DFT results

We ran transition-state theory with Eckart tunneling on r²SCAN-D4//ωB97X-D3(BJ) on MoF₆ + CH₃CH(CH₃)OH → Mo(CH₃CH(CH₃)O)F₅ + HF (protonolysis, gas phase) (remark: the same calculation in ωB97M-V missed its lab check on rates) and found that its decadic logarithm of the reaction rate constant in cm³ per molecule per second at 100 °C in the high-pressure limit is -19.3, its decadic logarithm of the reaction rate constant in cm³ per molecule per second at 200 °C in the high-pressure limit is -18.5, its decadic logarithm of the reaction rate constant in cm³ per molecule per second at 300 °C in the high-pressure limit is -17.9 and its decadic logarithm of the reaction rate constant in cm³ per molecule per second at 400 °C in the high-pressure limit is -17.5.
When B on Si's site next to interstitial C in diamond cubic Si in Fd-3m (charge +1, C3v symmetry, local vibrational mode: the 2nd highest of 2) is calculated with RPBE at r²SCAN's lattice (remark: the structure may be metastable in r2SCAN), the vibrational wavenumber in the harmonic approximation using a cell with 64 sites and a single k point is 607 cm⁻¹.
When an Al atom (bonded to 3 C, and to O of the surface) of intact adsorbed Al2Me6 on OH-terminated α-cristobalite SiO₂(101) bearing 4.9 single Si–OH groups per square nanometer (at a coverage of 0.61/nm²) is calculated with r²SCAN+rVV10 (remark: partly dissociated, with a bond stretched by over 18%), the minimum bond distance r_min(Al–C) is 1.96 Å, the length of the longest aluminum–carbon bond is 2.01 Å, the Al(adsorbate)-O(surface) bond distance is 1.96 Å and the perpendicular height above the outermost heavy atom of the adsorbate-free substrate is 1.6 Å.
When RhCl(CO)₂* + AlH₂* → Rh(CO)₂* + AlH₂Cl* on Rh(111) is calculated with optB88-vdW//rev-vdW-DF2 (remark: the same calculation in rev-vdW-DF2 missed its lab check; a bond is so stretched that an adsorbate may be little more than its pieces; the barrier may be far too high, as the path may not begin at the reactant's lowest pose; only an estimate, as no saddle converged; further bonds break past the saddle), the activation energy relative to the separately adsorbed reactants is 0.53 eV.
When interstitial H in amorphous In-Ga oxide (In:Ga = 3:1) (Fermi level at the conduction band minimum, against ½H2) is calculated with r2SCAN (remark: a learned potential made the glass; not checked against measurements), the standard deviation of the formation energy over sites, charge state +1 is 0.18 eV.
When an O atom (in OH; bonded to H, and to Ti of the surface; donating an H bond to O) of reacted MeSO3H (split into CH3O2S (on Ti) and OH (on Ti)) on pristine TiN(100) (at a coverage of 0.86/nm²) is calculated with r²SCAN ΔSCF on r²SCAN+rVV10 geometries (remark: not checked against measurements; other products may be lower), the core-level O 1s binding-energy shift (relative to O bonded to H and S in gaseous MeSO3H, after adding the adsorbate-free surface's work function) is -6.73 eV, the initial-state part of the O 1s shift (relative to O bonded to H and S in gaseous MeSO3H, after adding the adsorbate-free surface's work function) is -3.46 eV and the final-state (screening) part of the O 1s shift (relative to O bonded to H and S in gaseous MeSO3H, after adding the adsorbate-free surface's work function) is -3.27 eV.
When the scission of the B–O bond in the borosilicate glass model cluster B(OH)₂-OSi(OH)₃ by aqueous HF₂⁻ (3 additional explicit H₂O, etchant at 1 mol L⁻¹, associative reaction path) is calculated with DLPNO-CCSD(T)/CBS//B3LYP-D4 plus ωB97M-V/SMD solvation (remark: this method missed its lab check; a lower path may exist), the ΔG‡(25 °C, largest rise from reactants or any earlier minimum) is 39.7 kJ/mol and the log10 k (Eyring, per bond, k in s⁻¹, 25 °C, 1 M etchant) is 5.8.
We ran PBEsol on Cl substituting for Ti at the coincidence interface of C54 TiSi2(001) with Si-terminated 3C-SiC(111) (one solute atom per 0.59 nm², matched at 3:7 surface cells, rotated by 10.7°, SiC strained by 1.6% and 1%, with a the shortest axis and c the longest) (remark: the same calculation in r2SCAN missed its lab check; an idealized interface, with no sites tried inside the SiC; the two sides sheared, so it depends on the coverage) and found that its change in ideal work of separation per segregant atom, Rice-Wang thermodynamic model, segregant on the TiSi₂ fracture surface (negative if embrittling) is -2.46 eV.
When ZrCl₄ on an a-InGaZnO₄ surface with an OH density of 6.9 nm⁻² (coverage 0.86 × 10¹⁴ cm⁻², molecular state) is calculated with r²SCAN+rVV10 (remark: one small patch, and a learned potential made the glass; the surface is metastable, as it has a lower form; a bond of the surface opens), the adsorption-induced deformation energy of the surface is 2.44 eV, the energy cost of distorting the adsorbate from its free geometry to its adsorbed geometry is 1.94 eV, the interaction energy of adsorbate and substrate frozen in their adsorbed geometries is -7.32 eV, the nonlocal dispersion contribution to the adsorption energy is -0.58 eV, the ΔZPE_ads is 0.02 eV and the top harmonic vibrational wavenumber of the adsorbate is 343 cm⁻¹.
When an O atom (bonded to 1 In, 1 Ga and 1 Zn; 2.72 Å from the defect) at an O vacancy holding two H (charge +2; as one H on metal and a hydroxyl; the missing O was bonded to 2 In, 1 Ga and 1 Zn; nearest metals Zn at 1.9 Å, In at 2.2 Å, Ga at 2.4 Å, In at 2.6 Å and Zn at 3.2 Å) in amorphous InGaZnO_x (In/Ga/Zn molar ratio 2/1/2) is calculated with r2SCAN (remark: such values missed their lab check; a learned potential made the glass), the ¹⁷O NMR quadrupolar coupling parameter C_Q is 4.41 MHz and the asymmetry parameter η of the electric field gradient tensor is 0.29.
When the dissociation of adsorbed BNB into adsorbed BN and B on Mo(321) is calculated with harmonic transition-state theory on rev-vdW-DF2 (remark: this method missed its lab check on barriers; a lower path, on which other bonds change too, may exist), the log10 of the forward rate coefficient in s⁻¹ at 200 °C is 7.8, the log10 of the forward rate coefficient in s⁻¹ at 300 °C is 8.8, the log10 of the forward rate coefficient in s⁻¹ at 400 °C is 9.4 and the log10 kb (s⁻¹ per site, unit coverages) at 300 °C is 3.4.
We ran RPBE on the (Hᵢ–Sb_Ge) defect complex in diamond-cubic Ge in Fd3̄m, No. 227 (at the measured lattice, charge 0, C3v symmetry, local vibrational mode: the highest of 2, mainly a stretch of Ge-H) (remark: the cell may be too small) and found that its vibrational wavenumber in the harmonic approximation using a cell with 64 sites and a single k point is 1628 cm⁻¹.
When C on Si's site next to P on Si's site in beta-Si3N4 in P63/m (charge -1, C1 symmetry, local vibrational mode: the highest of 5, mainly a stretch of N-P) is calculated with PBEsol at r²SCAN's lattice, the harmonic wavenumber ν̃ is 1277 cm⁻¹.
When rock salt GaN with Ca on 4.17% of the cation sites and Zr on 4.17% of the cation sites (stress-free, one quasi-random Ga44Ca2Zr2N48 cell) is calculated with LDA (remark: the same calculation in r2SCAN+rVV10 missed its lab check), the ΔE relative to wurtzite is 713.7 meV per formula unit.
We ran RPBE//rev-vdW-DF2 on the step in which adsorbed NH₃ and adsorbed F react to give adsorbed NH₂ and adsorbed HF on Al/Ni-terminated NiAl(110) (remark: not checked against measurements) and found that its ΔEr (each adsorbed species calculated separately) is 1.25 eV.
When polar orthorhombic (Pca21) ZrO2 with Ga on 6.25% of the cation sites and Ta on 6.25% of the cation sites (stress-free, one quasi-random Zr28Ga2Ta2O64 cell, single domain, axis 1 the long one and 3 along the polarization as counted from fluorite) is calculated with r²SCAN+rVV10 (remark: not checked against measurements), the elastic constant C11 is 325 GPa, the elastic constant C22 is 371 GPa, the elastic constant C33 is 378 GPa, the elastic constant C23 is 123 GPa, the elastic constant C13 is 93 GPa and the elastic constant C12 is 121 GPa.
When the point defect F_C in 4H-SiC in P6₃mc, No. 186 (4H polytype, charge +1, on the C site with 4 Si at 1.89 Å, atom: Si with 1 F at 1.80 Å and 3 C at 1.82 to 1.86 Å, 1.8 Å from the defect) is calculated with PBEsol ΔSCF on r²SCAN geometries (remark: such values missed their lab check; the frozen core may make Si's shifts 10 to 20% too large), the Si 2p core-level shift relative to the same site in the perfect crystal is 1.32 eV and the ΔEB(Si 2p) relative to the perfect-crystal Si site average is 1.35 eV.
When interstitial B in monoclinic HfO2 in P21/c (net spin 0 μB at charge +3 and 1 μB at charge +2, in a metastable form at charge +2) is calculated with HSE06 (remark: one charge is never the lowest (negative U); from an extrapolated curve; such barriers missed their lab check, and real ones can be far lower), the classical electron capture barrier at charge +3 from the configuration coordinate diagram is 0.01 eV and the Marcus barrier for electron capture in charge state +3 is 0.02 eV.
We ran ωB97M-V//ωB97X-D3(BJ) on gaseous ZrOI (name: iodooxozirconium) and found that its cation relaxation energy (E_relaxed − E_neutral geometry) is -0.06 eV.
When the dissociation of adsorbed ZnF₂ into adsorbed ZnF and F on Ru(0001) is calculated with optB88-vdW//rev-vdW-DF2 (remark: this method puts whole depositions too far uphill), the ΔEr (each adsorbed species calculated separately) is 0.00 eV.
We ran r²SCAN+rVV10 on the initially bare bixbyite Y₂O₃(111) surface at an adsorbed HCl coverage of 6.2 nm⁻² (simulation cell with a 1.94 nm² cross-section parallel to the surface) (remark: a rebuilt layer, which a real surface needn't reach) and found that its E_VBM − E_vac for the upper half of the slab is -7.08 eV and its E_LUMO − E_vac for the upper half of the slab is -2.52 eV.
When a free-standing 0.63 nm thick (110) film of RuAl in Pm-3m (3 atomic layers, with 7.9 Cl atoms/nm² adsorbed in an ordered layer on the top face) is calculated with r2SCAN (remark: this method missed its lab check on elements' work functions; magnetic here, unlike the bulk, perhaps spuriously), the electron work function W, mean of the top and bottom sides is 4.74 eV.
When an O atom (bonded to 1 Ga and 3 Zn; 3.15 Å from the defect) at interstitial H (charge -1; as a hydroxyl; nearest metals Zn at 2.5 Å, Zn at 2.5 Å, Zn at 2.6 Å, Zn at 2.8 Å and Zn at 3.0 Å) in amorphous InGaZnO_x (In/Ga/Zn molar ratio 1/3/6) is calculated with r2SCAN (remark: not checked against measurements; a learned potential made the glass; it may ionize in a larger cell; metals trap two of the electrons, and in HSE06 such forms are almost never as stable as charge +1; without the cell's charged background, about 0.2 eV higher per unit of positive charge; with the core hole its sign may differ), the O 1s binding energy shift without final-state effects, relative to the O average in the defect-free film is 0.06 eV and the initial-state oxygen 1s core-electron binding energy minus that of the same atom without the defect is -0.04 eV.
We ran LDA on r²SCAN+rVV10 geometries on a slab model of the orthorhombic Pca21 Hf₀.₅Zr₀.₅O₂ (111) surface (free-standing, 5 cation layers) (polar direction c, Hf/Zr/Hf/Zr plane sequence, each surface loses 4 O and gains as many NH per 45 Å² cell) (remark: not checked against measurements; includes the effect of the field from its faces' net charge) and found that its excess energy normalised to surface area, averaged over both sides, taking the crystal and free NH₃ and H₂O at 0 K as zero is 3.086 J/m², its energy with respect to the bulk monoclinic (P21/c) phase and isolated NH₃ and H₂O molecules at 0 K is 917.6 meV per cation and its surface functionalization energy per O replaced by NH (from the bare film, reactant NH₃, byproduct H₂O, negative if downhill) is 1.060 eV.